{"compound": "Co4Pt", "space_group": "I4/m", "method": "r2SCAN+rVV10", "mean atomic volume [Å^3/atom]": 12}